crystal; symmetry; case; functional; remark; result
Ag2BaSe2; P-3m1; free carriers (electrons); r²SCAN with spin–orbit coupling; -; "600 K Seebeck coefficient when doped to 1e+18 carriers per cubic centimeter -351 μV K⁻¹; 600 K Seebeck coefficient when doped to 1e+19 carriers per cubic centimeter -169 μV K⁻¹; 600 K Seebeck coefficient when doped to 1e+20 carriers per cubic centimeter -55 μV K⁻¹"
AgCuTiTe3; C2/m; electrons; r²SCAN with spin–orbit coupling; The undoped crystal's own electrons and holes change the coefficient by 10 μV/K or more up to 10¹⁹ per cm³ at 300 K, up to 10²⁰ at 600 K and up to 10²¹ at 900 K, and the second set's often at heavier doping and lower temperature too. Those values, of which some even have their sign reversed, hang on the gap, and on giving electrons and holes the same relaxation time. r2SCAN usually makes a gap too narrow. HSE06 gives these bands a gap of 0.46 eV; "600 K Seebeck coefficient when doped to 1e+18 carriers per cubic centimeter 39 μV K⁻¹; 600 K Seebeck coefficient when doped to 1e+19 carriers per cubic centimeter 23 μV K⁻¹; 600 K Seebeck coefficient when doped to 1e+20 carriers per cubic centimeter -104 μV K⁻¹; 600 K Seebeck coefficient when doped to 1e+21 carriers per cubic centimeter -59 μV K⁻¹"